DFT results

## MnAu4Al2 in I4/mmm, neutral Al monovacancy, 28-atom host supercell
DFT (PBEsol) results
remark: doubtful
M_tot per cell: 0.335 Bohr magnetons

## EuRhSi3 in I4mm, (100) facet, 4.2 Å thick film
hybrid DFT (HSE06) results
magnetic moment per atom: 1.4 μB per atom

## Bi3Te2S in P-3m1
mBEEF results
computed electronic gap between occupied and empty levels: 0.000 eV

## Ca2Mn2P2N in C2/m, (010) facet, 7.4 Å thick film
DFT (PBEsol) results
work function: 4.0 eV

## TiRu5Si4 in P4/mmm, (101) facet, 8.6 Å thick film
PET-MAD-S 1.6 (machine-learned potential) results
surface energy γ: 2.7 J/m²

## Al8C3N4 in R-3m, Al-site In (next to 1 N), substitution level 1/24
HISS results
near-Fermi-level density of states (DOS, window half-width ≈ 0.4 eV): 0.067 states/eV per atom

## NbW3C4 in Fmm2
hybrid DFT (HSE06) results
near-Fermi-level density of states (DOS, window half-width ≈ 0.4 eV): 0.297 states/eV per atom

## Ti3Ir2Pd in P4/mmm, neutral Ir monovacancy, 24-atom host supercell, chemical potentials taken from the elemental phases
vdW-DF2 results
remark: doubtful: it includes the strain energy of another functional's geometry
formation energy E_f: 1.9 eV